Calculated properties

[r2SCAN+rVV10] CsMnSe2 (C2/c): conduction-band effective mass = 2.20 m0
[r2SCAN+rVV10] C15H12FN3O (P21): conduction-band effective mass = 5.50 m0
[r2SCAN] LaNbO4 (I41/amd): conduction-band effective mass = 1.20 m0
[r2SCAN+rVV10] ZnBeTe2 (I-42d): conduction-band effective mass = 0.38 m0
[r2SCAN+U] RbAlCrF6 (Imma): conduction-band effective mass = 5.20 m0
[r2SCAN+rVV10] Sr3Te2Se (P-3m1): conduction-band effective mass = 0.37 m0
[r2SCAN+U] CoRh2TiO6 (R3): conduction-band effective mass = 2.50 m0
[r2SCAN+rVV10] SbPS4 (C222_1): conduction-band effective mass = 0.69 m0